First-principles data

Formula  Case  Method  Remark  Line energy of a shear domain wall in the Frenkel-Kontorova model [eV/nm]  Tensile domain-wall energy per unit length in the FK model [eV/nm]  Tensile domain wall width (Frenkel-Kontorova model) [nm]
parallel bilayer MoSe2 on the sliding pathway with initial state AbA BcB and final state AbA CaC  under a vertical pressure of 4 GPa, sites lettered from the bottom, anions in capitals  rev-vdW-DF2  not checked against measurements; sensitive to the choice of valence shells  1.445  2.309  3.75
sliding vdW homobilayer of InSe (0° twist, initial stacking AbbA BccB, final stacking AbbA CaaC)  at +1% biaxial strain, sites lettered from the bottom, anions in capitals  LDA  not checked against measurements  0.707  1.167  5.18
a parallel bilayer of GaSe sliding from AbbA BccB to AbbA CaaC stacking  sites lettered from the bottom, anions in capitals  LDA  not checked against measurements  0.703  1.137  6.85
parallel-stacked bilayer H-MoTe2 sliding from AbA BcB to AbA CaC  at +1% biaxial strain, sites lettered from the bottom, anions in capitals  rev-vdW-DF2  not checked against measurements; sensitive to the choice of valence shells  0.901  1.451  4.99
a parallel bilayer of WS2 sliding from AbA BcB to AbA CaC stacking  at -2% biaxial strain, sites lettered from the bottom, anions in capitals  rev-vdW-DF2  not checked against measurements; sensitive to the choice of valence shells  1.029  1.629  7.21
R-type 2L-BN in a sliding-induced stacking transition from Ab Bc to Ab Ca  under a vertical pressure of 8 GPa, sites lettered from the bottom, anions in capitals  LDA  not checked against measurements  1.332  2.155  5.89
an antiparallel bilayer of HfS2 sliding from AbC AcB to AbC BaC stacking  at +2% biaxial strain, sites lettered from the bottom, anions in capitals  rev-vdW-DF2  not checked against measurements; sensitive to the choice of valence shells  0.648  0.985  7.11
bilayer of WSSe (Se-W-S from the bottom) on WSSe (S-W-Se from the bottom) sliding from AbA BcB to AbA CaC stacking  sites lettered from the bottom, anions in capitals  rev-vdW-DF2  not checked against measurements; sensitive to the choice of valence shells  0.927  1.459  6.85
a bilayer of MoSSe (S-Mo-Se from the bottom) on MoSSe (Se-Mo-S from the bottom) sliding from AbA BcB to AbA CaC stacking  sites lettered from the bottom, anions in capitals  LDA  not checked against measurements  1.109  1.772  5.41
anti-aligned bilayer ZrSe2 under interlayer sliding (initial stacking AbC AcB, final stacking AbC BaC)  at +2% biaxial strain, sites lettered from the bottom, anions in capitals  LDA  not checked against measurements  0.594  0.912  6.81
parallel bilayer of MoSi2N4 sliding from AbBcBbA BcCaCcB to AbBcBbA CaAbAaC stacking  sites lettered from the bottom, anions in capitals  optB86b-vdW  not checked against measurements; sensitive to the choice of valence shells  1.527  2.561  12.20
anti-aligned bilayer SnSe2 under interlayer sliding (initial stacking AbC AcB, final stacking AbC BaC)  at +2% biaxial strain, sites lettered from the bottom, anions in capitals  r2SCAN+rVV10  not checked against measurements  0.758  1.219  5.18